First-principles data

compound	symmetry	case	method	remark	result
α-cristobalite SiO2(101) surface with 4.9 single silanol groups per nm²	-	band of the rock of CH3 bonded to C (mixed with the C-C stretch of CH3 bonded to C; the 3rd highest in wavenumber of 5 such; 4 modes per cell) at the reacting site after the step O-SiMe3* + [AlMe2(OiPr)]2 → O-Al2Me3(OiPr)2* + SiMe4 (earlier: SiMe3(NMe2) binds at O-H and loses NMe2 as HNMe2), supercell cross-section 1.6 nm²	rev-vdW-DF2	not checked against measurements; the product may have lower forms	infrared intensity (per cell, field normal to the surface) 6.2 km/mol
the gas-phase dissociative electron attachment e⁻ + NbF5(py) → NbF5⁻ + pyridine	-	py: pyridine	PBE0-D3(BJ)//ωB97X-D3(BJ)	not checked against measurements	thermochemical threshold energy at 0 K -0.55 eV
bare Ru(10-10)	-	ordered monolayer of the amine C6H7N (R-NH2 → RNH2*, R = phenyl), 4.36 molecules per nm², 2 per cell	rev-vdW-DF2	this kind of calculation missed its lab check; such changes were mostly too negative	change in work function on coating -2.18 eV
unfunctionalized (10-10) face of ZnO in the wurtzite structure	-	N atom (in C6H18N3Zr; bonded to 2 C and Zr) of the adsorbed product of the step Zr(NMe2)4 → Zr(NMe2)3* + NMe2*, adsorbate coverage of 0.75 per nm²	r2SCAN ΔSCF on r2SCAN+rVV10 geometries	not checked against measurements; the product may have lower forms	core-level N 1s binding-energy shift (relative to N bonded to 2 C and Zr in gaseous Zr(NMe2)4) 0.38 eV; initial-state part of the N 1s shift (relative to N bonded to 2 C and Zr in gaseous Zr(NMe2)4) 1.39 eV; final-state (screening) part of the N 1s shift (relative to N bonded to 2 C and Zr in gaseous Zr(NMe2)4) -1.01 eV
h-BN	P63/mmc	O on N's site next to O on N's site, at the measured lattice, charge -1, spin 1/2, about C1 symmetry, nucleus: B with 3 N at 1.44 to 1.45 Å, 2.3 Å from the atom with the most spin	HSE06 hybrid DFT	in a test radical the isotropic part was over 25% off the all-electron value	isotropic ¹¹B hyperfine coupling a 7.23 MHz; axial ¹¹B hyperfine coupling b (A∥ = a + 2b) 1.57 MHz
4H-carborundum	-	Ir atom occupying a Si lattice site (IrSi), 4H polytype, charge -2, spin 3/2, on the hexagonal site of Si, about C3v symmetry, nucleus: C with 4 Si at 1.88 to 1.90 Å, 4.77 Å from the atom with the most spin, mean of 3 alike	DD-PBE0 on HSE06 geometries	-	isotropic ¹³C hyperfine coupling a 6.79 MHz; axial ¹³C hyperfine coupling b (A∥ = a + 2b) 0.73 MHz; net spin on the atom (in its Voronoi cell) 0.021 electrons
V2N (divanadium nitride)	P-31m	Be atom occupying a N lattice site (Be(N)), most favorable crystallographically distinct site, rich conditions limited only by the pure elements or spontaneous vacancies, no other intermetallics or compounds included	r2SCAN meta-GGA	not checked against measurements	solution energy (V-rich, Be from bulk Be) 1.42 eV; solution energy (N-rich, Be from bulk Be) 4.70 eV
O at an interstitial site in amorphous In-Ga-Zn oxide (In:Ga:Zn = 2:1:2 at. ratio)	-	at a site where it rests at charge 0 as a peroxide ion, with O bonded to Ga at 1.93 Å, In at 2.32 Å, In at 2.50 Å, and O bonded to Ga at 1.99 Å, Zn at 2.05 Å, Fermi level at the conduction band minimum, against ½O2	HISS	a learned potential made the glass; not checked against measurements, and a related check on crystals missed; a single hole may be bound too weakly; one site in one model; includes a lasting rearrangement of the glass	formation energy (charge -1) 0.30 eV